Calculated properties

LaVO4 (lanthanum orthovanadate) (I4_1/a, #88), at p = 1.5 GPa; r2SCAN+D3(BJ)-ATM; low-frequency dielectric constant 17.0
Sc2Se2Te (Immm, #71); AK13; calculated band gap 1.42 eV
SnBaLi2Te2Se2 (Fmm2, #42), in the Li2SrSnTe2Se2 lattice; r2SCAN; lowest zone-center optical phonon frequency (negative if imaginary) 51.92 cm-1; relative permittivity εr (electronic contribution, averaged over directions) 6.176; long-wavelength refractive index n∞ averaged over polarisation directions 2.485
ordered Sr0.5Ca1.5Ag3Ga (R3m, #160); WC (remark: doubtful: it includes the strain energy of another functional's geometry); formation energy from the elements -0.33 eV/atom
ordered Hg0.25Cd0.75Te (Pmm2, #25); Stillinger-Weber (force field); average volume per atom 33.9 A^3/atom
TiNbCu2 (P4/mmm), on the lattice of TiNbZn2; PBEsol (remark: doubtful); bulk resistivity × MFP, c direction 11.05 10⁻¹⁶ Ω m²
CdAuNiSr (R3m, #160), in the SrNiAuZn lattice; HSE06 (remark: without LO-TO splitting); highest-frequency Γ mode without LO–TO splitting 232 cm-1
ordered Mg0.2Zn0.8S0.6Te0.4 (Imm2, #44), uniaxial strain ε = +1% along [100]; PBEsol; lowest zone-center optical phonon frequency (negative if imaginary) 38.67 cm-1